DFT results

We ran r2SCAN+rVV10 on one NH3 molecule in bond-switch-generated a-SiO2 of normal density (saddle point at one simulation cell's bottleneck, ring of 8 Si + 8 O, centred 1.9 Å from the closest atom of the pristine glass, closest contact N···Si 2.04 Å) (remark: the glass is a bond-switching model) and found that its rigid-host harmonic ω_max of the guest is 3520 cm^-1, its 2nd highest harmonic vibrational wavenumber of the guest in the rigid glass is 3490 cm^-1, its 3rd highest guest harmonic frequency in the frozen-host approximation is 3400 cm^-1, its harmonic wavenumber ν̃ of the 4th highest guest mode in a rigid glass matrix is 1640 cm^-1, its harmonic wavenumber ν̃ of the 5th highest guest mode in a rigid glass matrix is 1630 cm^-1 and its harmonic wavenumber ν̃ of the 6th highest guest mode in a rigid glass matrix is 1300 cm^-1.